DFT results

Crystal & Symmetry & System & Method & Result \\
\hline
magnesium ditelluride (MgTe$_2$) & P-3m1 & spin polarisation off & rev-vdW-DF2 & enthalpy of formation -0.33 eV atom⁻¹ \\
SrCaSn & Pnma & (210) surface & r2SCAN+rVV10 & surface energy 0.82 J m⁻² \\